Simulation summary

isolated neutral Al–Ge atom pair, collision: head-on, energy: CM frame, electronic state: lowest found by scalar-relativistic LDA (remark: not checked against measurements) -> classical turning point at 1000 eV 0.4665 Å, classical turning point at 3000 eV 0.3102 Å
diamond cubic silicon, germanium–vacancy pair (Ge_Si–V_Si), charge +1, spin 1/2, about Cs symmetry, nucleus: Si with 4 Si at 2.36 Å, 5.92 Å from the atom with the most spin by HSE (remark: sensitive to the k-mesh; the isotropic part lacks core polarization) -> smallest-magnitude principal value of the ²⁹Si hyperfine tensor -8.94 MHz, intermediate-magnitude principal value of the ²⁹Si hyperfine tensor -9.32 MHz, largest-magnitude principal value of the ²⁹Si hyperfine tensor -15.2 MHz